formula  symmetry  case  theory  single-crystal elastic constant C33 [GPa]  single-crystal elastic constant C44 [GPa]  ν_VRH  longitudinal sound speed in the polycrystalline material [km/s]  v_t (polycrystal) [km/s]  elastic Debye temperature θ_D [K]
Ca2MgAuN  P4/mmm  on the lattice of Ca2MgZnN  HSE06  116.7  25.54  0.272  4.359  2.442  294.6